When 4H-SiC (space group P6₃mc) is calculated with revPBE, the effective mass of electrons is 0.35 m_0. Experimentally, it has an electron mass of 0.36 m_e (4H, 300 K).
When GaP (space group R-3m) ((11-20) in-plane biaxial strain of +1%) is calculated with PBE+D4 (remark: doubtful), the effective mass of electrons is 0.26 m_0. Experimentally, GaP (F-43m) has an electron mass of 0.25 m_e (n-type, cyclotron mass, B along [100], pulsed-field cyclotron resonance).
When HfSnO₃ (space group R-3) is calculated with optB88-vdW, the effective mass of electrons is 0.95 m_0.
When InSc₂N₃ (space group P-3m1) (uniaxial strain ε = -1% along [0001]) is calculated with DFT-r2SCAN, the effective mass of electrons is 0.55 m_0.